Computed values

[PBEsol] tetragonal RuIrGeSi (P4mm): bulk elastic modulus = 242 GPa
[HSEsol] BeTe (F-43m), +3.6% biaxial strain in the (110) plane, other dimensions held: theoretical energy gap = 2.51 eV; vs observed: unstrained BeTe (zinc blende, F-43m): band gap 2.8 eV (300 K, indirect, optical reflection)